DFT results

We ran GGA-PBEsol on rock-salt zirconium mononitride and found that its 300 K electron mean free path is 6.098 nm.